DFT results

compound; space group; functional; average DOS within approximately ±0.2 eV of the Fermi level [states/eV per atom]
SrPtGa2Si; I4mm; LDA; 0.398